## Rh2PtIn (space group I4/mmm)
r2SCAN+SOC results
electronic DOS in a window of about ±0.4 eV centered on the Fermi energy: 1.005 states/eV per atom

## Au<sub>2</sub>In (space group Cmc2<sub>1</sub>, no. 36), germanium incorporated on the indium sublattice, site fraction 1/12
HSE06 results
electronic DOS in a window of about ±0.4 eV centered on the Fermi energy: 0.221 states/eV per atom

## BaAu<sub>8</sub>Cu<sub>4</sub> (space group C2/m, no. 12), neutral gold antisite on the copper site, 26-atom simulation cell
r2SCAN+D4 results
remark: doubtful
electronic DOS in a window of about ±0.4 eV centered on the Fermi energy: 0.239 states/eV per atom

## Y<sub>3</sub>Sc<sub>2</sub>Sb<sub>3</sub> (space group P6<sub>3</sub>/mcm, no. 193), lanthanum incorporated on the yttrium sublattice, 5.56% La doping
HSE03 results
electronic DOS in a window of about ±0.4 eV centered on the Fermi energy: 0.680 states/eV per atom

## CrGeO4 (space group I41md)
BEEF-vdW results
electronic DOS in a window of about ±0.4 eV centered on the Fermi energy: 0.203 states/eV per atom
spin polarization near the Fermi level: 99.70 %
largest local magnetic moment (spin contribution): 2.055 Bohr magnetons

## RuIrCu<sub>2</sub>Al<sub>8</sub> (space group C222, no. 21), neutral copper antisite on the aluminum site (next to 11 Al, 2 Cu and 2 Ru), 36-atom simulation cell
PBEsol results
electronic DOS in a window of about ±0.4 eV centered on the Fermi energy: 0.371 states/eV per atom

## Ta<sub>5</sub>Si<sub>3</sub>N (space group P6<sub>3</sub>/mcm, no. 193), neutral tantalum vacancy (17-fold site), 36-atom simulation cell
r2SCAN results
electronic DOS in a window of about ±0.4 eV centered on the Fermi energy: 0.392 states/eV per atom

## Zr<sub>2</sub>Si<sub>2</sub>TeSe (space group P4mm, no. 99), sulfur incorporated on the selenium sublattice, 25% S doping
HSE06 results
remark: doubtful: differences from other cells or methods may come from unequal k-meshes, smearings or other settings
electronic DOS in a window of about ±0.4 eV centered on the Fermi energy: 0.126 states/eV per atom